First-principles data

compound, symmetry, functional, piezoelectric d coefficient for hydrostatic loading [pC/N], lowest principal piezoelectric d coefficient (E ∥ polar axis) [pC/N], largest shear piezoelectric strain constant [pC/N], max. thickness-shear k² [%]
Li2AlCl5, P2_1, r²SCAN+rVV10, 6.3, -4.7, 31.2, 11.4
La3CuGeS7, P6_3, r2SCAN meta-GGA, 0.1, -7.1, 17.4, 5.1